First-principles data

We ran DFT-PBEsol on neutral hydrogen in an interstitial position (H_i) in ordered Cd0.5Hg0.5S0.25Te0.75 (Pmm2) (32-atom supercell, referenced to the pure elements) and found that its defect formation energy is 0.79 eV. We ran DFT-HSE06 on a neutral missing niobium atom (v_Nb) in NbCoAl5 (P4/mmm) (28-atom supercell, referenced to the pure elements) (remark: doubtful: it includes the strain energy of another functional's geometry) and found that its defect formation energy is 0.53 eV.